Calculated properties

According to r²SCAN + T-matrix and Boltzmann transport, a vacancy on the O sublattice of wurtzite beryllium oxide [No. 186] (neutral, 1e20 defects/cm³) (remark: this method missed its lab check; a lower structure may have been missed; this charge state may not be the stable one) has a lattice thermal conductivity at 300 K (perpendicular to c) of 226 W/(m K) and a lattice thermal conductivity at 300 K (along c) of 228 W/(m K). At the r²SCAN+rVV10 level, the reaction O-H* + SiH2I2 → O-SiH2I* + HI at a full inhibitor layer of (dimethylamino)trimethylsilane (bound by SiMe3(NMe2) + H* → SiC3H9* + C2H7N; 0.7 per nm²) on methylated a-SiO2 representing SiOCH, with surface densities of 2.8 nm⁻² for Si-CH3 and 1.4 nm⁻² for OH (1.45 nm² cell) (remark: one patch of a glass that a learned potential made; the slab may have a lower form) shows a reacting H-I distance at the transition state of 2.32 Å, a reacting Si-O distance at the transition state of 1.85 Å, a reacting O-H distance at the transition state of 1.00 Å and a reacting Si-I distance at the transition state of 2.84 Å.